We ran r2SCAN+rVV10 on rubidium magnesium tin telluride (Rb2MgSnTe4) (I-42m) and found that its energy of formation is -0.9 eV per atom.

When nickel vanadium telluride (NiVTe2) (Pmna) is calculated with r2SCAN, the energy of formation is -0.4 eV per atom.

We ran HSE06+D3 on CdIn2GeN4 (I-42m) and found that its energy of formation is 0.0 eV per atom.

When S8O (Pca21) is calculated with r2SCAN, the energy of formation is -0.1 eV per atom.